At the MVS level, an isolated sheet of GaSe (bilayer, 180° twist, Se on top of Se) shows a theoretical VBM–CBM gap of 2.8 eV.